interstitial C at the asymmetric 52.2° grain boundary (3 -4 0)/(2 -11 10) (Σ75) in fcc Rh (site ranked 100 of 141 from the most stable by a learned potential, 0.92 solute atoms per nm²) was studied in PBEsol (remark: not checked against measurements; it moved off that site as it relaxed), where its energy of segregation from the most favorable bulk Rh site (negative for exothermic segregation) equals -0.52 eV.